Computed values

amorphous Ga-Zn oxide (Ga:Zn = 1:1), Ga atom (bonded to 5 O; 3.85 Å from the defect) at an O vacancy holding two H (charge +2; as one H on metal and a hydroxyl; the missing O was bonded to 2 Ga and 2 Zn; nearest metals Ga at 1.8 Å, Zn at 2.6 Å, Zn at 2.9 Å, Ga at 3.0 Å and Zn at 3.1 Å) by LAK on r²SCAN geometries (remark: such values missed their lab check; a learned potential made the glass; the sign means little, as η is near 1) → C_Q(⁷¹Ga) 9.5 MHz